Calculated properties

## magnesiocoulsonite (V<sub>2</sub>MgO<sub>4</sub>)
PBEsol+DMFT results
remark: not the ground state
largest paramagnetic-state d-shell local moment at long times: 1.919 μB
maximum instantaneous local moment of a d shell: 2.136 μB

## Mo<sub>2</sub>LaC<sub>2</sub> in I4/mmm
PBEsol+DMFT results
largest paramagnetic-state d-shell local moment at long times: 0.089 μB
maximum instantaneous local moment of a d shell: 1.706 μB
quasiparticle mass enhancement factor m*/m<sub>b</sub>: 1.068

## PtCoMn<sub>2</sub> in P4/mmm
PBEsol+DMFT results
largest paramagnetic-state d-shell local moment at long times: 2.306 μB
maximum instantaneous local moment of a d shell: 2.904 μB

## HgRh<sub>2</sub>Nb in Fmmm
PBEsol+DMFT results
largest paramagnetic-state d-shell local moment at long times: 0.067 μB
maximum instantaneous local moment of a d shell: 1.715 μB
quasiparticle mass enhancement factor m*/m<sub>b</sub>: 1.128